First-principles data

When a sheet of TaS2 (tantalum disulfide) is calculated with rSCAN, the calculated band gap E_g is 0.00 eV.
We ran mTASK on Ba2SnSeS6 [Pmn21] and found that its calculated band gap E_g is 1.64 eV.
When a sheet of FeCoPI (biaxial strain ε_∥ = +1%) is calculated with optB88-vdW, the calculated band gap E_g is 0.00 eV.
We ran HSE12 on tetragonal Sr2Ni3ZnGe4 [P-4m2] and found that its calculated band gap E_g is 0.00 eV.
We ran HSE06 on AlGa4NP4 [R3m] and found that its calculated band gap E_g is 0.92 eV.
When orthorhombic Cs3RbOI2 [Immm] (biaxially strained by -1% in the (001) plane) is calculated with PBEsol, the calculated band gap E_g is 0.89 eV.
We ran r²SCAN on cubic ScPd3B [Pm-3m] (constrained to the LaPd3B lattice) and found that its calculated band gap E_g is 0.00 eV.
We ran PBEsol on tetragonal ordered CsSrP0.5As0.5 [P4mm] and found that its calculated band gap E_g is 1.12 eV.